MgRhBi2 (space group P-3m1, #164) by r2SCAN => modulus of rigidity 25 GPa, Young's modulus 67 GPa
InAl3Sb4 (space group P-43m), Cd on In's site by the study of a defect (r2SCAN+rVV10, against HSE06's band edges) => defect formation energy at mid-gap under the most favorable growth conditions 0.09 eV
spinel zinc indate by HSEsol => volume 12.4 A^3/atom
Bi4GeSe7 (space group P-3m1, #164) by r2SCAN+rVV10 => ρ_calc 7.25 g cm⁻³, E_compound − E_competing phases 16 meV atom⁻¹, cohesive energy (E_coh) 3.15 eV/atom
brookite titania (space group Pbca, #61) by DD-r2SCANH => calculated bandgap energy 4.09 eV; vs observed: band gap 3.2 eV (brookite, direct)
CoNi7Si8 (11-2) (space group P-1, #2), non-spin-polarized by r2SCAN => surface energy γ 2.08 J/m²
MgCdTeS (space group R3m, #160) by r2SCAN+rVV10 => modulus of rigidity 16 GPa, Young's modulus 43 GPa
SrSCl (space group Immm, #71) by r2SCAN => ρ_calc 3.10 g cm⁻³, E_compound − E_competing phases 16 meV atom⁻¹, cohesive energy (E_coh) 4.25 eV/atom